Simulation summary

According to r2SCAN+rVV10, WF6 on clean Pd(111) (molecular adsorption, coverage 0.95 nm⁻²) has a d_min(F_ads-Pd_surf) of 2.61 Å and a largest W-F bond length change upon adsorption of 0.024 Å.